r2SCAN+rVV10, against HSE06's band edges predicts that interstitial Ni in Mg3CdTe4 (space group P-43m) has a donor level below the CBM of 1.03 eV and an ionisation energy of the defect's deepest level with respect to the closer band edge of 1.03 eV.
r2SCAN, against HSE06's band edges gives hydrogen in an interstitial position in pseudowollastonite-type strontium metasilicate a donor level below the CBM of 2.16 eV, an ionisation energy of the defect's deepest level with respect to the closer band edge of 2.16 eV, an acceptor ionization energy ΔE_A from the valence band edge of 4.26 eV and an E_f(H_i⁺) at the VBM referenced to H2(g) of -2.09 eV.
a hydrogen-like model (on r2SCAN's band mass) gives sodium in an interstitial position in MgIn2N2 (magnesium indium nitride) (space group No. 166) (remark: a hydrogen-like estimate) a donor level below the CBM of 0.00 eV and an ionisation energy of the defect's deepest level with respect to the closer band edge of 0.00 eV.
r2SCAN+rVV10, against HSE06's band edges predicts that nickel in an interstitial position in Ag2HgSnS4 (silver mercury tin sulfide) (space group No. 31) has a donor level below the CBM of 0.26 eV and an ionisation energy of the defect's deepest level with respect to the closer band edge of 0.26 eV.
a hydrogen-like model (on r2SCAN's band mass) gives sodium in an interstitial position in Sr3Ga2O6 (strontium gallium oxide) (space group No. 139) (remark: a hydrogen-like estimate) a donor level below the CBM of 0.02 eV and an ionisation energy of the defect's deepest level with respect to the closer band edge of 0.02 eV.
r2SCAN, against HSE06's band edges predicts that aluminum in an interstitial position in Mg2Ge2As3P (space group No. 5) has a donor level below the CBM of 0.98 eV, an acceptor ionization energy ΔE_A from the valence band edge of 1.55 eV and an ionisation energy of the defect's deepest level with respect to the closer band edge of 0.79 eV.
r2SCAN, against HSE06's band edges predicts that an yttrium atom occupying a titanium lattice site in Ti2ON2 (space group No. 1) has a donor level below the CBM of 1.18 eV, an acceptor ionization energy ΔE_A from the valence band edge of 0.91 eV and an ionisation energy of the defect's deepest level with respect to the closer band edge of 0.91 eV.
a hydrogen-like model (on r2SCAN's band mass) gives beryllium in an interstitial position in Al2CTe (space group No. 122) (remark: a hydrogen-like estimate) a donor level below the CBM of 0.03 eV and an ionisation energy of the defect's deepest level with respect to the closer band edge of 0.10 eV.
a hydrogen-like model (on r2SCAN+rVV10's band mass) predicts that interstitial H in Hg2ZnTe3 (space group Cc) (remark: a hydrogen-like estimate) has a donor level below the CBM of 0.00 eV and an ionisation energy of the defect's deepest level with respect to the closer band edge of 0.00 eV.
r2SCAN, against HSE06's band edges gives an oxygen interstitial in Sr3Ga4O9 (strontium gallium oxide) (space group No. 2) a donor level below the CBM of 3.50 eV, an acceptor ionization energy ΔE_A from the valence band edge of 2.62 eV and an ionisation energy of the defect's deepest level with respect to the closer band edge of 2.02 eV.
r2SCAN, against HSE06's band edges predicts that Ag on Zn's site in ZnGaAlO4 (space group Imma) has a donor level below the CBM of 3.83 eV, an acceptor ionization energy ΔE_A from the valence band edge of 2.47 eV and an ionisation energy of the defect's deepest level with respect to the closer band edge of 2.47 eV.
r2SCAN+rVV10, against HSE06's band edges predicts that a substitutional niobium atom in rhombohedral C60 polymer (carbon) has a donor level below the CBM of 0.79 eV and an ionisation energy of the defect's deepest level with respect to the closer band edge of 0.52 eV.
r2SCAN+rVV10, against HSE06's band edges predicts that a zinc atom occupying an aluminum lattice site in defect chalcopyrite HgAl2Te4 has a donor level below the CBM of 1.73 eV, an acceptor ionization energy ΔE_A from the valence band edge of 0.38 eV, an ionisation energy of the defect's deepest level with respect to the closer band edge of 0.38 eV, a defect PL peak position of 1.27 eV and a classical barrier for nonradiative carrier capture of 1.28 eV.
r2SCAN+rVV10, against HSE06's band edges predicts that Cr on In's site in BaIn2Se4 (space group Fddd) has a donor level below the CBM of 1.98 eV, an acceptor ionization energy ΔE_A from the valence band edge of 1.95 eV and an ionisation energy of the defect's deepest level with respect to the closer band edge of 0.72 eV.
r2SCAN+rVV10, against HSE06's band edges gives interstitial Zn in MgTe (space group F-43m) a donor level below the CBM of 1.71 eV and an ionisation energy of the defect's deepest level with respect to the closer band edge of 1.62 eV.
r2SCAN, against HSE06's band edges predicts that Zn on In's site in In4Sn3O12 (space group P-1) has a donor level below the CBM of 1.54 eV, an ionisation energy of the defect's deepest level with respect to the closer band edge of 1.22 eV and a dopant acceptor ionisation energy from the valence-band edge of 1.22 eV.